{"compound": "a shorted capacitor of polar (Pca21) Hf0.5Zr0.5O2 (001) between Mo(110) electrodes", "system": "8 cation planes thick, ordered alloy, bcc Mo strained to fit the film, abrupt single-domain model, polarization counted from cubic fluorite, with 1/2 O removed for each outermost cation at its top interface, polarized toward the top interface", "method": "r2SCAN+rVV10", "remark": "not checked against measurements; includes any change in the interface's reconstruction", "energy relative to the stoichiometric interface (O2 reference at 0 K, uncorrected) [eV per O removed]": 4.81}